compound, method, remark, result
"rhombohedral alumina(01-12) covered by cubic indium antimonide (110), coincidence cell 2", r²SCAN+rVV10, -, ideal work of separation 0.565 J/m^2; shortest nearest-neighbor distance across the interface 2.37 Å; interface dipole 0.287 eV
"monoclinic tantalum oxynitride (100) covered by monoclinic yttrium tantalate (001), coincidence cell 2", r²SCAN+rVV10, -, ideal work of separation 2.41 J/m^2; shortest nearest-neighbor distance across the interface 2.13 Å; interface dipole -1.17 eV
"fcc copper(111) covered by body-centered cubic molybdenum(110), coincidence cell 3", r²SCAN+rVV10, -, ideal work of separation 4.06 J/m^2; shortest nearest-neighbor distance across the interface 2.50 Å; ΔΦ (Mo relative to Cu) -0.0539 eV
P63/mmc Mg(0001) on R-3m NaYS2(10-14), r²SCAN+rVV10, this method failed a lab check: work of separation, ideal work of separation 0.464 J/m^2
Fm-3m Rh(111) on P6/mmm ZrB2(0001), r²SCAN+rVV10, -, ideal work of separation 5.79 J/m^2; shortest nearest-neighbor distance across the interface 2.52 Å; ΔΦ (Rh relative to ZrB2) 0.451 eV
tetragonal CsAgO(110) covered by trigonal erbium oxyselenide (01-11), r²SCAN+rVV10, -, ideal work of separation 0.550 J/m^2; shortest nearest-neighbor distance across the interface 2.32 Å; interface dipole 2.82 eV
rhombohedral RbLaS2(10-14) covered by cubic aluminum antimonide (110), r²SCAN+rVV10, -, ideal work of separation 0.529 J/m^2; shortest nearest-neighbor distance across the interface 2.32 Å; interface dipole 1.92 eV
tetragonal Cu2CdSiTe4(001) covered by silicon carbide (100) (F-43m), r²SCAN+rVV10, -, ideal work of separation 2.24 J/m^2; shortest nearest-neighbor distance across the interface 2.03 Å; interface dipole 2.28 eV
tetragonal barium titanate (100) covered by cubic silicon(110), r²SCAN+rVV10, -, ideal work of separation 1.46 J/m^2; shortest nearest-neighbor distance across the interface 1.65 Å; interface dipole 0.560 eV
Im-3m Li(111) on R-3m Ca2PI(0001), r²SCAN+rVV10, this method failed a lab check: work of separation, ideal work of separation 0.429 J/m^2
R-3m SrZrN2(10-14) on F-43m ZnSe(110), r²SCAN+rVV10, -, ideal work of separation 0.797 J/m^2; shortest nearest-neighbor distance across the interface 1.95 Å; interface dipole -2.56 eV
tetragonal strontium disulfide (100) covered by orthorhombic strontium metavanadate (100), r²SCAN+rVV10, -, ideal work of separation 0.531 J/m^2; shortest nearest-neighbor distance across the interface 2.53 Å; interface dipole 1.53 eV
tetragonal tungsten trioxide (001) covered by PbFCl-type NdSF(001), r²SCAN+rVV10, -, ideal work of separation 0.496 J/m^2; shortest nearest-neighbor distance across the interface 2.51 Å; interface dipole 0.563 eV
cubic gallium arsenide (110) covered by A15 trichromium silicide (110), r²SCAN+rVV10, this method failed a lab check: work of separation, ideal work of separation 3.35 J/m^2
gold(111)/ditungsten carbide (111) (ζ-Fe2N structure) interface, r²SCAN+rVV10, -, ideal work of separation 2.89 J/m^2; work of adhesion (capped at twice the metal surface energy) 2.45 J/m^2; Young's contact angle 0 deg; interfacial spacing d 1.76 Å
"t-ZrO2(101) covered by α-Al(111), coincidence cell 2", r²SCAN+rVV10, this method failed a lab check: work of separation, ideal work of separation 1.08 J/m^2
tetragonal BST50(110) [perovskite (100)] covered by orthorhombic Sr3Sn2O7(100), r²SCAN+rVV10, -, ideal work of separation 3.00 J/m^2; shortest nearest-neighbor distance across the interface 1.94 Å; interface dipole -2.70 eV
"hexagonal silicon nitride (0001) covered by hexagonal terbium(0001), coincidence cell 2", r²SCAN+rVV10, this method failed a lab check: work of separation, ideal work of separation 3.96 J/m^2
foordite tin niobate (100) covered by orthorhombic AlInN2(010) [wurtzite (10-10)], r²SCAN+rVV10, -, ideal work of separation 0.956 J/m^2; shortest nearest-neighbor distance across the interface 2.21 Å; interface dipole 0.0851 eV
Pm-3m HoRh(111) on C2/m CuAl(10-1), r²SCAN+rVV10, -, ideal work of separation 3.90 J/m^2; shortest nearest-neighbor distance across the interface 2.41 Å; ΔΦ (HoRh relative to CuAl) -0.515 eV
hexagonal nickel antimonide (10-10) covered by L12 ScRh3(100), r²SCAN+rVV10, -, ideal work of separation 2.82 J/m^2; shortest nearest-neighbor distance across the interface 2.40 Å; ΔΦ (ScRh3 relative to NiSb) 0.183 eV
trigonal MgO2H2(0001) covered by hexagonal zinc oxide (10-10), r²SCAN+rVV10, -, ideal work of separation 0.909 J/m^2; shortest nearest-neighbor distance across the interface 1.81 Å; interface dipole 3.34 eV
Fm-3m NaF(100) on F-43m GaN(100), r²SCAN+rVV10, -, ideal work of separation 0.901 J/m^2; shortest nearest-neighbor distance across the interface 2.28 Å; interface dipole -2.49 eV
hexagonal molybdenum disulfide (0001) covered by titanium dioxide (101) (P42/mnm), r²SCAN+rVV10, -, ideal work of separation 0.375 J/m^2; shortest nearest-neighbor distance across the interface 2.96 Å; interface dipole 0.190 eV